DFT results

1. Mo3O8 (P21/c, No. 14): r²SCAN+U K0 22 GPa
2. CoPd3Ge2 (P-62m, No. 189): r2SCAN K0 163 GPa
3. CoV2O5 (C2/c): r²SCAN+U K0 136 GPa
4. TmCuO3 (Pnma, No. 62): r²SCAN+U K0 197 GPa
5. Co3RhBi4 (P-3m1, No. 164): r2SCAN K0 87 GPa
6. Be3CrMo2N6 (Cm, No. 8): r2SCAN K0 288 GPa
7. Pd2InSb (Pmn21, No. 31): r2SCAN K0 106 GPa
8. BaAg2Se2 (I41/amd, No. 141): r2SCAN K0 33 GPa
9. Cu2ZnMn(AsO4)2 (P1, No. 1): r²SCAN+U K0 51 GPa
10. Tl6IrO12 (R-3, No. 148): r2SCAN K0 136 GPa
11. SrCr2O4 (Pnma, No. 62): r²SCAN+U K0 183 GPa
12. InZr3F13 (P-3m1, No. 164): r²SCAN+rVV10 K0 43 GPa
13. MnFeVO5 (Cmc21, No. 36): r²SCAN+U K0 97 GPa
14. ZrTi2Cr3Ge3 (Amm2, No. 38): r2SCAN K0 121 GPa
15. MgCu4Sn (F-43m, No. 216): r2SCAN K0 116 GPa
16. LiCa2RhH5 (P4/mmm): r2SCAN K0 61 GPa
17. Lu2NiCrO6 (P21/c): r²SCAN+U K0 198 GPa
18. CoNiIr2 (I-4m2, No. 119): r2SCAN K0 286 GPa
19. Zn7Fe22O40 (Cm, No. 8): r²SCAN+U K0 172 GPa
20. Sr2Th4H13 (P4mm, No. 99): r2SCAN K0 68 GPa
21. Mg3V5O8 (P42/mmc, No. 131): r²SCAN+U K0 179 GPa
22. magnesium dimolybdate (P21/c, No. 14): r2SCAN K0 33 GPa
23. Ac2W2O7 (I41/a): r²SCAN+U K0 178 GPa
24. Ti2Co3RhIn2 (P42/mcm): r2SCAN K0 159 GPa
25. Ru3O8 (P21/c, No. 14): r²SCAN+U K0 134 GPa
26. CrCoNiCuH4 (Cm, No. 8): r2SCAN K0 141 GPa
27. niobium monoboride (I41/amd, No. 141): r2SCAN K0 274 GPa
28. Cs3SiSe3 (C2/m, No. 12): r2SCAN K0 17 GPa
29. CuSi2O5 (P2/m): r²SCAN+U+rVV10 K0 59 GPa
30. Pa2NiC2 (I4/mmm, No. 139): r2SCAN K0 170 GPa
31. SrY3Cu4O8 (R-3m, No. 166): r2SCAN K0 109 GPa
32. Fe2UO6 (P-31m, No. 162): r2SCAN K0 201 GPa